We ran r2SCAN meta-GGA on the TaNb₂N₃(010) surface (space group Cm) (7.3 Å thick layer) and found that its workfunction is 4.29 eV.